Computed values

rev-vdW-DF2 run on MoSi2(10-11) surface reaction SiHCl3* → SiCl3* + H* (hexagonal crystal structure, Si-terminated slab) (remark: not checked against measurements) finished: ΔE_rxn (species adsorbed separately) = -0.68 eV
RPBE//rev-vdW-DF2 run on bond scission of adsorbed CH3C(C)CH3 that gives CH3C(C)CH2* and H* on ruthenium (10-15) (remark: not checked against measurements) finished: ΔE_rxn (species adsorbed separately) = -0.64 eV
rev-vdW-DF2 run on reaction RhCp(CO)* → Rh(CO)* + (Cp)* on Rh(211) (remark: this method puts whole depositions too far uphill) finished: ΔE_rxn (species adsorbed separately) = 0.00 eV
r2SCAN+rVV10 run on SiOCH model surface of methylated a-SiO2 (2.8 Si-CH3/nm², 1.4 OH/nm²), reaction C-H* + RuO4 → C-(RuO4·H)* at a full inhibitor layer of octylphosphonic acid (bound by OctPO3H2 + OH* → PC8H18O3* + H2O; 0.7 per nm²), 1.45 nm² cell (remark: not checked against measurements; one patch of a glass that a learned potential made; the slab may have a lower form) finished: reaction energy with the products still adsorbed, referenced to the separated reactants = -0.99 eV
r2SCAN+rVV10//rev-vdW-DF2 run on surface reaction Mo(CH2CHCHCH2)(CH2CHCCH2)_ads → Mo(CH2CHCHCH2)_ads + CH2CHCCH2_ads over Mo(110) (remark: this method puts whole depositions too far uphill) finished: ΔE_rxn (species adsorbed separately) = -0.39 eV
RPBE//rev-vdW-DF2 run on transfer of one bromine atom from adsorbed MoO2(NH)Br2 to the Mo/N-terminated β-Mo2N(001) surface to leave adsorbed MoO2(NH)Br (remark: this method puts whole depositions too far uphill; the program warned about an electronic state) finished: ΔE_rxn (species adsorbed separately) = -1.03 eV
rev-vdW-DF2 run on reaction Cu(hfac)(cod)* → Cu(cod)* + hfac* on Cu(111), cod: 1,5-cyclooctadiene, hfac: hexafluoroacetylacetonate (remark: this method puts whole depositions too far uphill) finished: ΔE_rxn (species adsorbed separately) = -0.11 eV
rev-vdW-DF2 run on bond scission of adsorbed CH3C(O)O that gives CH3CO* and O* on iridium (211) (remark: not checked against measurements) finished: ΔE_rxn (species adsorbed separately) = -0.07 eV
r2SCAN+rVV10//rev-vdW-DF2 run on bond scission of adsorbed HCOOH that gives HCOO* and H* on tungsten (110) (remark: not checked against measurements) finished: ΔE_rxn (species adsorbed separately) = -1.24 eV